Hf3Pt2NiAl3(10-10) surface in P-62m, 18.3 Å film by DFT-r2SCAN -> surface energy 2.2 J/m²
TiTaNb2C3(11-20) surface in R3m, 7.8 Å film by PET-OMat-S (machine-learned potential) -> surface energy 3.0 J/m²
Fe4Co3Pd in I41/amd, (110) surface, 8.1 Å film by DFT-PBEsol -> surface energy 2.3 J/m²
C3A(1 0 1) surface in I4/mmm, 7.2 Å film by DFT-r2SCAN -> surface energy 1.1 J/m²
Fe2Al in I4/mmm, (100) surface, 7.2 Å film by DFT-HSE06 (remark: doubtful: it includes the strain energy of another functional's geometry) -> surface energy 1.9 J/m²
PdCu2(0 0 1) surface in I4/mmm, 4.5 Å film by DFT-r2SCAN -> surface energy 1.8 J/m²
CaAuAl(10-10) surface in P-62m, 12.3 Å film by SOGGA -> surface energy 1.1 J/m²
SrRu2GeAs in I4mm, (100) surface, 4.2 Å film by MS-PBEl (remark: doubtful: it includes the strain energy of another functional's geometry) -> surface energy 1.5 J/m²